First-principles data

formula & space group & system & method & remark & Zr-91 spin-dipolar hyperfine constant A_dip (A∥ = A_iso + 2A_dip) [MHz] \\
\hline
monoclinic zirconium oxide & P2_1/c, #14 & Sc(Zr)–Ti(Zr), charge 0, spin 1/2, about C1 symmetry, nucleus: Zr with 7 O at 2.06 to 2.26 Å, 2.26 Å from the atom with the most spin & r²SCAN on HSE06 geometries & a lower, rearranged state exists; the isotropic part lacks core polarization; in a test radical the isotropic part was over 25% off the all-electron value & 0.40 \\
hafnium zirconate & Pc, #7 & Au(Hf) defect, polar orthorhombic phase, Hf and Zr in alternate (001) planes, charge -2, spin 1/2, about C1 symmetry, nucleus: Zr with 7 O at 2.05 to 2.23 Å, 3.44 Å from the atom with the most spin & r²SCAN on HSE06 geometries & hardly checked against measurements for such a metal; the isotropic part lacks core polarization; in a test radical the isotropic part was over 25% off the all-electron value & -0.28 \\